Computed values

Task: estimate the r2SCAN molecular dynamics result for the recoil ejection of H from the surface of α-cristobalite SiO2(101) with 4.9 single silanols per nm² (one trajectory with 7.426 eV imparted along the outward normal to the topmost atom, H, held to the surface by 1 H-O bond, 1.63 nm² surface cell at 0 K).
Answer: greatest force pulling the H back 5.49 eV/Å, rise of the H at the greatest force 0.97 Å, angle of its flight from the normal (as the H comes clear) 67 degrees, kinetic energy of its lateral motion (as the H comes clear) 1.40 eV, kinetic energy of the slab (as the H comes clear) 0.12 eV and largest displacement in the slab (as the H comes clear) 0.18 Å

Task: estimate the r2SCAN molecular dynamics result for the recoil ejection of H from the surface of initially bare Si(100), with buckled dimers (p(2×2)), then modified (added HF: 1.7 per nm²) (kick along the outward normal to the H atom, which has 1 H-Si bond to the surface and lies 0.07 Å below the highest atom, 1.18 nm² cell at 0 K, one trajectory after a recoil of 3.681 eV).
Answer: greatest force pulling the H back 2.94 eV/Å, rise of the H at the greatest force 0.53 Å, angle of its flight from the normal (as the H comes clear) 27 degrees, kinetic energy of its lateral motion (as the H comes clear) 0.05 eV, kinetic energy of the slab (as the H comes clear) 0.03 eV and largest displacement in the slab (as the H comes clear) 0.07 Å

Q: What does r2SCAN molecular dynamics give for the recoil ejection of H from the surface of Ru(0001), with a full layer of H in fcc hollows (outermost surface H, 3-fold coordinated to Ru, one run after a 2.982 eV kick straight out along the normal, lateral cell area 1.01 nm², 0 K)?
A: The greatest force pulling the H back is 2.18 eV/Å, the rise of the H at the greatest force is 0.89 Å, the angle of its flight from the normal (as the H comes clear) is 2 degrees, the kinetic energy of its lateral motion (as the H comes clear) is 0.00 eV, the kinetic energy of the slab (as the H comes clear) is 0.02 eV and the largest displacement in the slab (as the H comes clear) is 0.03 Å.